DFT results

| Compound | Space group | Case | Theory | Remark | Result |
|---|---|---|---|---|---|
| AlN (aluminium nitride) | - | Y dopant on an Al site (Y_Al), μi = μi(pure element) for every species | r²SCAN with HSE06 band edges | not converged with the cell's size; not checked against measurements | formation energy with Fermi level in mid gap 1.48 eV; most stable charge with Fermi level in mid gap 0.00 e |
| the gas-phase dissociative electron attachment e⁻ + AlF3(OMe2) → AlF3⁻ + Me2O | - | - | B2GP-PLYP-D3(BJ)//ωB97X-D3(BJ) | not checked against measurements | thermochemical threshold energy at 0 K 0.62 eV |
| Be/Si co-substituted wurtzite GaN with cation-site fractions of 25% Be and 25% Si | - | no applied stress, one SQS realization with cell contents Ga24Be12Si12N48 | PBEsol | the same calculation in r2SCAN+rVV10 missed its lab check | optical permittivity perpendicular to c 5.29; optical permittivity along c 5.47 |
| wurtzite Al0.75Sc0.25N with Ga on 25% of the cation sites | - | stress-free, one quasi-random Al24Sc12Ga12N48 cell, uniform polarization reversal through the layered hexagonal structure | LDA | not checked against measurements | switching barrier 149.0 meV per formula unit; energy of the reversed state relative to the start, with the dopants left in place 3.1 meV per formula unit |
| Al-substituted polar orthorhombic ZrO2 with Al on 6.25% of cation sites and 1.56% of the O sites vacant to compensate it | - | (111) film, +1% biaxial strain, one Zr30Al2O63 SQS | r²SCAN+rVV10 | - | mean Born effective charge of Al 3.37 e; mean Born effective charge of Zr 5.32 e; mean Born effective charge of O -2.64 e |
| Sn-doped t-ZrO2 (P42/nmc, 12.5% Sn on cation sites) | - | no applied stress, one SQS realization with cell contents Zr28Sn4O64 | r²SCAN+rVV10 | - | volume per cation site 33.97 Å³ |
| polar orthorhombic (Pca21) Hf0.5Zr0.5O2 with Si on 3.12% of the cation sites | - | stress-free, one quasi-random Zr16Hf15SiO64 cell, single domain, axis 1 the long one and 3 along the polarization as counted from fluorite | LDA | not checked against measurements | elastic constant C44 89 GPa; elastic constant C55 95 GPa; elastic constant C66 131 GPa |
| Zr2Ni12P7 | P-6 | after r2SCAN structural relaxation | PBEsol | - | mean Fermi velocity 1.79 ×10⁵ m/s |
| MoSi2 (moly disilicide) | I4/mmm | random distribution of silicon vacancies, Si-site fraction 9%, overall site fraction 5.8/100, no phonons, direction-averaged | r²SCAN + Kubo-Greenwood on PBEsol geometries | not checked against measurements; the host has few or slow carriers, so it may be off severalfold | residual resistivity 200 μΩ cm; residual resistivity per defect concentration 34 μΩ cm per % of sites |
| Ta | Im-3m | randomly placed interstitial N atoms, 12.0 per 100 lattice sites | PBEsol | - | density 16.5 g/cm³; volume change from the perfect crystal with as many sites (uncertain by 0.5 points or more) 4.7 % |
| gas-phase dissociative electron attachment e⁻ + ZrCpMe3 → ZrMe3⁻ + Cp | - | - | r²SCAN-D4//ωB97X-D3(BJ) | not checked against measurements | thermochemical threshold energy at 0 K 3.85 eV |
| gas-phase reaction CHF3 → CHF2 + F | - | - | PBE0-D3(BJ) | not checked against measurements | reaction enthalpy at 298 K 514.6 kJ/mol; reaction entropy at 298 K and 1 bar 155 J/(mol K) |
| amorphous oxide of In and Zn in the atomic ratio 1:3 | - | Zn atom (bonded to 4 O; 3.47 Å from the defect) at an O vacancy (charge +2; the missing O was bonded to 2 In and 2 Zn; nearest metals In at 1.6 Å, Zn at 2.8 Å, In at 2.8 Å, Zn at 3.2 Å and Zn at 3.2 Å) | r2SCAN | such values missed their lab check; a learned potential made the glass; includes a lasting rearrangement of the glass | quadrupole coupling C_Q of ⁶⁷Zn 9.0 MHz; field-gradient asymmetry η 0.86 |
| interstitially incorporated Sb in amorphous Si2N2O | - | in charge state 0, mean value across supercells | DD-PBE0 on r²SCAN geometries | not checked against measurements; a learned potential made the glass; the guest binds to a flaw of the glass in some cells | barrier to migrate 10 Å from its lowest site 3.77 eV |
| near-interface N dangling bond with three Ga back bonds for Si3N4 on polar-oriented GaN | - | 0.8 Å into the GaN from interface 2, the N face, (000-1), of GaN against Si3N4, total charge 0, reaction: N-H → bare N + H on a nearby anion | RPBE | one path at one site in one model; not checked against measurements | forward barrier 0.54 eV; reverse barrier 0.43 eV; reaction energy (final less initial state) 0.11 eV |
| amorphous In-Ga-Zn oxide (In:Ga:Zn = 5:1:3) | - | 40 In atoms, defect-free, quenched sample 2 | HSE06 on r²SCAN geometries | such values missed their lab check, which had only other elements; a learned potential made the glass | mean size of the quadrupole coupling C_Q of ¹¹⁵In (over all) 207 MHz; mean size of the quadrupole coupling C_Q of ¹¹⁵In (over the 16 bonded to 5 O) 229 MHz; mean size of the quadrupole coupling C_Q of ¹¹⁵In (over the 23 bonded to 6 O) 189 MHz |